DFT results

When an F atom (in F5Mo; bonded to Mo; F-Mo 1.81 Å; one of 3 alike) of reacted MoF6 (split into F5Mo (on Hf and O) and F (on Hf)) on surface-fluorinated monoclinic HfO2(001) bearing 7.6 bridging fluorine atoms per square nanometer (surface coverage 0.95 nm⁻²) is calculated with PBEsol ΔSCF on r2SCAN+rVV10 geometries (remark: its lab check passed, but had no case like this; one of several forms of this termination; the surface is metastable, as it has a lower form; other products may be lower; less sure, as electrons probably drifted into a level that the hole pulls down), the F 1s core-level binding energy (CLBE, from the surface's pre-adsorption vacuum level, aligned to one measured peak) is 691.56 eV. We ran r2SCAN ΔSCF on r2SCAN+rVV10 geometries on an F atom (in CF; bonded to C) of reacted CF2 (split into CF (on O and Zr) and F (on Zr)) on bare monoclinic-phase ZrO2 (-111) substrate (surface coverage 0.75 nm⁻²) (remark: its lab check passed, but had no case like this; other products may be lower) and found that its F 1s core-level binding energy (CLBE, from the surface's pre-adsorption vacuum level, aligned to one measured peak) is 691.98 eV. When an F atom (in C4F5; bonded to C; F-C 1.31 Å; one of 4 alike) of reacted hexafluorobutadiene (split into C4F5 (on Si) and F (on Si)) on Si(100)-(2×1), with one F on each dimer atom (coverage 0.85 per nm²) is calculated with HSE06 ΔSCF on r2SCAN+rVV10 geometries (remark: its lab check passed, but had no case like this; other products may be lower), the F 1s core-level binding energy (CLBE, from the surface's pre-adsorption vacuum level, aligned to one measured peak) is 693.93 eV.